Simulation summary

## MgLa3O [Pm-3m], neutral Mg vacancy, 40-atom cell, from the pure elements
DFT (LDA) results
remark: doubtful: it includes the strain energy of another functional's geometry
E_form: 2.19 eV

## In2PSb [P3m1], neutral point defect Sb_i, 36-atom cell, μi = μi(pure element)
r2SCAN+D3(BJ) results
remark: doubtful: it includes the strain energy of another functional's geometry
E_form: 2.20 eV

## In6P5As [C2], neutral point defect V_In (site 2 of 3), 36-atom cell, μi = μi(pure element)
rVV10 results
remark: doubtful: it includes the strain energy of another functional's geometry
E_form: 3.16 eV

## Sc2GeN [R-3m], neutral point defect V_Ge, 28-atom cell, μi = μi(pure element)
optB88-vdW results
remark: doubtful: it includes the strain energy of another functional's geometry
E_form: 1.91 eV

## Na2SnF6 [P4_2/mnm], neutral point defect Na_i, 36-atom cell, μi = μi(pure element)
DFT (LDA) results
remark: doubtful: it includes the strain energy of another functional's geometry
E_form: -0.76 eV

## Hf2Ti6C5 [Cm], neutral point defect V_Ti (site 3 of 4), 26-atom cell, μi = μi(pure element)
optPBE-vdW results
remark: doubtful: it includes the strain energy of another functional's geometry
E_form: 5.68 eV

## Zn6S5Se [C2], neutral point defect V_S (site 3 of 3), 36-atom cell, μi = μi(pure element)
DFT-PBEsol results
E_form: 3.66 eV

## Ni2AgCuAl6 [P3m1], neutral Al-on-Ni antisite (site 1 of 2), 40-atom cell, from the pure elements
DFT-HSE06 results
remark: doubtful: it includes the strain energy of another functional's geometry
E_form: 2.78 eV

## Sc2BiO [P4/nmm], neutral point defect O_i, 32-atom cell, μi = μi(pure element)
DFT-r2SCAN results
E_form: -3.66 eV

## Sc2Ir5B2Si [P4/mbm], neutral point defect Sc_Ir (4-fold site), 40-atom cell, μi = μi(pure element)
DFT (LDA) results
remark: doubtful: it includes the strain energy of another functional's geometry
E_form: 1.30 eV

## NaAuPbSe2 [P-1], neutral Au interstitial, 30-atom cell, from the pure elements
DFT-HSE06 results
remark: doubtful: it includes the strain energy of another functional's geometry
E_form: 1.68 eV

## Pt5Se6Te4 [P-1], neutral point defect Pt_Te (site 1 of 2), 30-atom cell, μi = μi(pure element)
r2SCAN+SOC results
remark: doubtful: it includes the strain energy of another functional's geometry
E_form: 1.22 eV